Calculated properties

DFT (LDA) predicts that neutral antisite germanium on the silicon sublattice (Ge_Si) (site 2 of 2) in GeO8Si3 (C2) (24-atom host supercell) has an average outward breathing displacement of the defect's nearest neighbours of 0.120 angstrom and a maximum atomic displacement in the host lattice of 0.148 angstrom.

SevenNet-l3i5 (machine-learned potential) gives the half-Heusler MnNiSb (110) surface (film 4.2 angstroms in thickness) a surface energy of 1.4 J m-2.